{"formula": "Gd2S3-type yttrium(III) oxide", "sg": "Pnma", "xc": "DFT-PBEsol", "formation energy [eV/atom]": -3.6, "experimental value": "Y2O3 (cubic, Ia-3): formation enthalpy -455.4 kcal/mol (298 K)"}